Simulation summary

1. TiAu2Zn2 [Cmcm], (010) surface, 8.6 Å thick film: r2SCAN density of states within about 0.2 eV of the Fermi energy 0.641 states/eV per atom
2. Mg7In2 [P-31m], (11-20) surface, 8.3 Å thick film: r2SCAN (remark: doubtful: the cells may differ in a second way, such as a distortion that only some of them made, so their differences needn't come from the stated change) density of states within about 0.2 eV of the Fermi energy 0.347 states/eV per atom
3. MgScAu2, (110) thin film, around 9 Å in thickness: WC density of states within about 0.2 eV of the Fermi energy 0.604 states/eV per atom
4. Au3Ag3Al2 [P-62m], (10-10) surface, 12.5 Å thick film: HSE06 density of states within about 0.2 eV of the Fermi energy 0.287 states/eV per atom
5. LaRhGe [I41md], (110) surface, 12.2 Å thick film: BEEF-vdW density of states within about 0.2 eV of the Fermi energy 0.705 states/eV per atom
6. CaLa4N4 [I4/m]: PBEsol density of states within about 0.2 eV of the Fermi energy 0.574 states/eV per atom, isotropic shear modulus μ (Hill approximation) 48.63 GPa, Young's modulus (Voigt–Reuss–Hill average) 120.4 GPa, elastic modulus C11 123.2 GPa, elastic modulus C12 44.55 GPa, elastic modulus C13 47.30 GPa
7. 4H hexagonal silver, (10-11) surface, 4.2 Å thick film: MS-PBEl density of states within about 0.2 eV of the Fermi energy 0.298 states/eV per atom
8. Ag2In [Pnma], (010) surface, 8.4 Å thick film: rev-vdW-DF2 (remark: doubtful) density of states within about 0.2 eV of the Fermi energy 0.308 states/eV per atom
9. ThCr2Si2-type SrCo2Si2 [I4/mmm], (100) surface, 7.8 Å film: r2SCAN density of states within about 0.2 eV of the Fermi energy 0.497 states/eV per atom
10. BaAg3In [I4mm], (100) surface, 10.0 Å thick film: r2SCAN density of states within about 0.2 eV of the Fermi energy 0.376 states/eV per atom
11. EuZn2Sn2 [P4/nmm], (100) surface, 9.1 Å thick film: HSE06 density of states within about 0.2 eV of the Fermi energy 0.219 states/eV per atom, spin polarization near the Fermi level -4.33 %, largest atomic spin magnetic moment 7.004 Bohr magnetons
12. Ta3WSe8 [Cm], two-dimensional crystal, 2-layer-thick film: r2SCAN density of states within about 0.2 eV of the Fermi energy 0.429 states/eV per atom